PET-OMat-S (machine-learned potential) run on Nb2VMo (F-43m) finished: Voigt–Reuss–Hill shear modulus = 17.02 GPa, E_VRH = 49.56 GPa, stiffness matrix element C11 = 261.6 GPa, stiffness matrix element C12 = 152.1 GPa, stiffness matrix element C44 = 5.63 GPa, Poisson's ratio (Hill) = 0.456
rVV10 run on AtCl3 (Cmc2_1, no. 36) finished: Voigt–Reuss–Hill shear modulus = 5.02 GPa, E_VRH = 13.54 GPa, Poisson's ratio (Hill) = 0.349
PET-MAD-S 1.6 (machine-learned potential) run on Hg2ZnTe3 (I-4m2) finished: Voigt–Reuss–Hill shear modulus = 15.56 GPa, E_VRH = 41.54 GPa, stiffness matrix element C11 = 66.19 GPa, stiffness matrix element C12 = 22.32 GPa, stiffness matrix element C13 = 36.18 GPa, stiffness matrix element C33 = 56.19 GPa
MACE-MPA-0 (machine-learned potential) run on MgCu2SiTe4 (Pmn21) finished: Voigt–Reuss–Hill shear modulus = 16.89 GPa, E_VRH = 45.10 GPa, maximum zone-centre vibrational frequency of the computational cell = 323.5 1/cm, Poisson's ratio (Hill) = 0.335, longitudinal sound velocity v_l (polycrystalline) = 3.692 km/s, shear sound speed (polycrystalline) = 1.840 km/s
PET-OMat-S+D3(BJ) (machine-learned potential) run on ordered P2Se2.75S0.25 (P1, no. 1) (remark: doubtful: it relaxed to a cell whose proportions differ from the given one's by over 8%) finished: Voigt–Reuss–Hill shear modulus = 14.99 GPa, E_VRH = 35.48 GPa, maximum zone-centre vibrational frequency of the computational cell = 443.6 1/cm, P2S3–P2Se3 mixing energy (P21/c endmembers as reference) = -1.535 meV atom⁻¹, Poisson's ratio (Hill) = 0.183
rigid-ion Morse (force field) run on MgZnSiO4 (Cm) finished: Voigt–Reuss–Hill shear modulus = 30.32 GPa, E_VRH = 83.82 GPa, Poisson's ratio (Hill) = 0.382, longitudinal sound velocity v_l (polycrystalline) = 6.440 km/s, shear sound speed (polycrystalline) = 2.812 km/s, Debye temperature from elastic constants = 422.0 K
MACE-MPA-0 (machine-learned potential) run on YTaN2O (Pmc2_1, no. 26) finished: Voigt–Reuss–Hill shear modulus = 50.18 GPa, E_VRH = 132.2 GPa, maximum zone-centre vibrational frequency of the computational cell = 737.2 1/cm, Poisson's ratio (Hill) = 0.317, longitudinal sound velocity v_l (polycrystalline) = 4.867 km/s, shear sound speed (polycrystalline) = 2.519 km/s
PET-MAD-S 1.6 (machine-learned potential) run on ZnNbF6 (R-3, no. 148) finished: Voigt–Reuss–Hill shear modulus = 24.72 GPa, E_VRH = 56.57 GPa, stiffness matrix element C11 = 51.30 GPa, stiffness matrix element C12 = -5.86 GPa, stiffness matrix element C13 = 26.05 GPa, stiffness matrix element C33 = 79.43 GPa